Computed values

We ran DFT (LDA) on the (010) surface plane of Li2ZrO3 (lithium zirconate) (Cmmm) (slab thickness = 9.5 Å) and found that its ionization potential is 6.16 eV. When ZrFe4Si2 (P4_2/mnm) is calculated with hybrid DFT (HSE06), the mean density of states in a window of roughly ±0.4 eV centred on E_F is 0.384 states/eV per atom, the spin polarization near E_F is -19.56 % and the maximum spin magnetic moment on a single atom is 3.014 μB. We ran hybrid DFT (HSE06) on MoRu2Ni2(110) (I4mm) (slab thickness = 3.7 Å) and found that its calculated band gap E_g is 0.00 eV. When a Ga_B center in AlB3N4 (P-43m) (substitution level 1/12) is calculated with RS-DDH, the calculated width of the largest electronic gap close to E_F is 5.301 eV and the calculated energy gap between occupied and unoccupied states is 5.301 eV. We ran DFT (r2SCAN) on an Ag_Hg center (site 1 of 3) in Cd5Hg3Se4Te4 (Pm) (substitution level 1/6) and found that its substitution energy E_sub is 0.66 eV. We ran DFT (r2SCAN) on a Eu_La center in T′-lanthanum cuprate (I4/mmm) (substitution level 1/10) and found that its mean density of states in a window of roughly ±0.4 eV centred on E_F is 0.195 states/eV per atom, its spin polarization near E_F is 37.03 %, its net spin magnetization integrated over the cell is 5.425 μB and its maximum spin magnetic moment on a single atom is 6.045 μB. We ran DFT (r2SCAN) on ordered Ta0.5Nb0.5Ge2 (C2/m) and found that its heat of formation is -0.20 eV per atom. We ran DFT (r2SCAN) on Ca6O5F(010) (C2/m) (slab thickness = 5.1 Å) and found that its mean density of states in a window of roughly ±0.2 eV centred on E_F is 0.259 states/eV per atom. We ran hybrid DFT (HSE06) on Rh2NiGa3(110) (P4/mmm) (slab thickness = 8.5 Å) and found that its mean density of states in a window of roughly ±0.2 eV centred on E_F is 0.263 states/eV per atom. We ran r²SCAN+D3(BJ) on NiTa2Se6 (C2/m) and found that its lattice parameter a is 12.60 angstrom, its cell length b is 3.387 angstrom, its unit-cell edge length c is 10.39 angstrom, its density is 7.598 g/cm^3, its mean nearest-neighbor separation is 2.446 angstrom and its ∠(a, c) of the conventional cell is 118.1 deg. We ran r²SCAN+rVV10 on a Pd_Pt center in MgTiIrPt (I-4m2) (substitution level 1/8) and found that its substitution energy E_sub is 0.68 eV. We ran hybrid DFT (HSE06) on an O_N center (site 3 of 5) in Nb5V3C3N5 (P3m1) (with 20% oxygen) and found that its mean density of states in a window of roughly ±0.4 eV centred on E_F is 0.290 states/eV per atom. We ran DFT (r2SCAN) on Sc12TiCu13O26 (R-3) and found that its maximum spin magnetic moment on a single atom is 0.701 μB. When GaAl3BAs5(11-20) (R3m) (slab thickness = 7.8 Å) is calculated with DFT (LDA), the ionization potential is 5.38 eV. When MgYAu4Zn2 (R-3m) is calculated with MACE-MPA-0 (machine-learned potential), the G_H is 17.40 GPa, the Young's modulus (Voigt–Reuss–Hill average) is 48.30 GPa, the elastic tensor component C11 is 130.0 GPa, the elastic tensor component C12 is 74.33 GPa, the elastic tensor component C13 is 64.04 GPa and the elastic tensor component C33 is 63.13 GPa. When SnHgS2(11-20) (R-3m) (slab thickness = 3.6 Å) is calculated with hybrid DFT (HSE06), the calculated band gap E_g is 2.71 eV. We ran hybrid DFT (HSE06) on a Hf_Zr center in AgFeZr2F11 (C2/m) (substitution level 1/4) and found that its calculated energy gap between occupied and unoccupied states is 3.803 eV, its net spin magnetization integrated over the cell is 8 μB and its maximum spin magnetic moment on a single atom is 3.611 μB. We ran HISS on Ta2Pt4Ni3(001) (C2/m) (slab thickness = 15.1 Å) (remark: doubtful: it includes the strain energy of another functional's geometry) and found that its surface energy is 2.62 J/m2. When Ca4Zn2Cd2AsP3 (Pm) is calculated with PBEsol+D3 (remark: doubtful: it includes the strain energy of another functional's geometry), the heat of formation is -0.74 eV per atom. When vanadium incorporated on the Pt sublattice (next to 5 S and 1 Se) in Pt4S3Se3Te2 (P1) (substitution level 1/8) is calculated with r²SCAN+D3(BJ), the mean density of states in a window of roughly ±0.4 eV centred on E_F is 0.283 states/eV per atom, the spin polarization near E_F is 20.28 %, the net spin magnetization integrated over the cell is 2.103 μB and the maximum spin magnetic moment on a single atom is 1.974 μB. We ran DFT (r2SCAN) on Ni3Bi2Te2 (C2/m) and found that its lattice parameter a is 12.46 angstrom, its cell length b is 4.053 angstrom, its unit-cell edge length c is 6.773 angstrom, its density is 9.640 g/cm^3, its mean nearest-neighbor separation is 2.615 angstrom and its ∠(a, c) of the conventional cell is 121.2 deg. When La3RhAg2In3 (P31m) is calculated with DFT (r2SCAN), the mean density of states in a window of roughly ±0.4 eV centred on E_F is 0.836 states/eV per atom. When Sr3Bi2O(110) (Cmcm) (slab thickness = 3.8 Å) is calculated with DFT-PBEsol, the surface energy is 0.61 J/m2. We ran r²SCAN+SOC on Pd8Au2Te(110) (C2/m) (slab thickness = 3.9 Å) and found that its work function φ is 4.86 eV.